Simulation summary

Hf$_{0.63}$Zr$_{0.37}$Se$_{2}$ (space group P-3m1), random mixed crystal by r2SCAN+rVV10 -> average hafnium–selenium nearest-neighbour (NN) separation 2.67 Å, average zirconium–selenium nearest-neighbour (NN) separation 2.69 Å
Ti$_{1.5}$Al$_{0.5}$O$_{3}$ (space group P-1), random mixed crystal by r2SCAN+U -> average titanium–oxygen nearest-neighbour (NN) separation 2.07 Å, average aluminum–oxygen nearest-neighbour (NN) separation 1.95 Å
CaV1.5Rh0.5O4 (space group P21/c), random alloy by r2SCAN+U -> average vanadium–oxygen nearest-neighbour (NN) separation 2.04 Å, average rhodium–oxygen nearest-neighbour (NN) separation 2.07 Å
La$_{2}$NiPt$_{0.25}$Ti$_{0.75}$O$_{6}$ (space group P2$_{1}$/c), random mixed crystal by r2SCAN+U -> average platinum–oxygen nearest-neighbour (NN) separation 2.02 Å, average titanium–oxygen nearest-neighbour (NN) separation 1.96 Å